Simulation summary

r2SCAN gives SrMg2O3 (space group P-3m1) an enthalpy of formation of -2.82 eV/atom.
r²SCAN+D3(BJ) predicts that H2GaCl5 (space group P1) has an enthalpy of formation of -0.97 eV/atom.
MS2 gives HfIr (space group P4/mmm) an enthalpy of formation of -0.85 eV/atom. In experiments on HfIr (phase not stated), the formation enthalpy is -196.1 kJ/mol (crystal structure not reported).
PBEsol predicts that AlSbO4 (space group P21) has an enthalpy of formation of -1.86 eV/atom.